Simulation summary

Calculations on substitutional iron on the oxygen site in iridium oxide (space group #136) with r²SCAN (remark: not checked against measurements) yield an E_sol(Fe) vs. bulk Fe and O2 of 4.25 eV.

Calculations on substitutional aluminum on the silicon site in zirconium disilicide (space group #63) (the lowest of the inequivalent sites) with RPBE on r2SCAN geometries (remark: not checked against measurements) yield a solution energy of Al relative to bulk Al and bulk Si of -0.07 eV.

Calculations on one N2 molecule in Nb2O5 in the amorphous state (at one cell's lowest site, centred 2.77 Å from the nearest atom of the undisturbed glass, closest contact N to O 2.78 Å) with rev-vdW-DF2 on r2SCAN+rVV10 geometries (remark: not checked against measurements; a learned potential made the glass) yield a dissolution energy (referenced to the free gas, negative if favorable) of -0.16 eV.

Calculations on substitutional osmium on the hafnium site in hafnium diboride (space group #191) with PBEsol on r2SCAN geometries (remark: not checked against measurements; may not be converged with the cell's size) yield a solution energy of Os relative to bulk Os and bulk Hf of 5.32 eV.

With r²SCAN, we obtain for Sb on Ni's site in NiSi (space group Pnma) (remark: not checked against measurements) a solution energy of Sb relative to bulk Sb and bulk Ni of 5.19 eV.

With RPBE on r2SCAN geometries, we obtain for substitutional cadmium on the aluminum site in purple plague (space group #225) (rich limits set by the pure elements or spontaneous vacancies, ignoring other compounds) (remark: not checked against measurements) a Cd impurity formation energy in the Au-rich limit, referenced to bulk Cd of 0.07 eV and a Cd impurity formation energy in the Al-rich limit, referenced to bulk Cd of 0.69 eV.

Calculations on an extra nickel atom in organosilicate glass (SiCOH) in which every Si bears one methyl group (charge +2, Fermi level at mid-gap, mean over cells' lowest sites) with r²SCAN (remark: not checked against measurements; the glass is a bond-switching model) yield a solution energy relative to bulk Ni of 5.02 eV and an E_sol (ref. free Ni atom) of 0.43 eV.

With r²SCAN, we obtain for S trapped at a vacancy of C in TaC (space group Fm-3m) (S next to 6 Ta and 12 C, including the vacancy's formation, S taken from S2 gas, removed C referred to the pure element) (remark: not checked against measurements) a solution energy without ZPE correction of 1.03 eV and a ZPE-corrected solution energy of 1.08 eV.

With r²SCAN, we obtain for substitutional manganese on the niobium site in niobium trialuminide (space group #139) (rich limits set by the pure elements or spontaneous vacancies, ignoring other compounds) (remark: not checked against measurements) a Mn impurity formation energy in the Nb-rich limit, referenced to bulk Mn of 1.34 eV and a Mn impurity formation energy in the Al-rich limit, referenced to bulk Mn of -0.59 eV.

With optB86b-vdW on r2SCAN geometries, we obtain for substitutional iridium on the silicon site in cobalt disilicide (space group #225) (rich limits set by the pure elements or spontaneous vacancies, ignoring other compounds) (remark: not checked against measurements) an Ir impurity formation energy in the Co-rich limit, referenced to bulk Ir of 0.13 eV and an Ir impurity formation energy in the Si-rich limit, referenced to bulk Ir of 0.81 eV.

With PBEsol on rescaled RPBE geometries, we obtain for interstitial F in Co (space group P63/mmc) (ferromagnetic, most stable site, F taken from F2 gas) (remark: not checked against measurements) a solution energy without ZPE correction of 1.84 eV and a ZPE-corrected solution energy (ZPE from RPBE) of 1.87 eV.

With RPBE on r2SCAN geometries, we obtain for Zr on Si's site in TiSi (space group Pnma) (rich limits set by the pure elements or spontaneous vacancies, ignoring other compounds) (remark: not checked against measurements) a Zr impurity formation energy in the Ti-rich limit, referenced to bulk Zr of 2.07 eV and a Zr impurity formation energy in the Si-rich limit, referenced to bulk Zr of 3.55 eV.